Formula & Theory & Remark & Thermodynamic threshold energy at 0 K [eV] \\
\hline
gas-phase dissociative electron attachment e⁻ + YMe2 → YMe + CH3⁻ & B2GP-PLYP-D3(BJ)//ωB97X-D3(BJ) & not checked against measurements & 2.37 \\